Computed values

With DFT (PBEsol), we obtain for Ga2ZrLuLa (#119) (at 4 GPa) (remark: without LO-TO splitting) a highest zone-center phonon frequency of 240 cm⁻¹.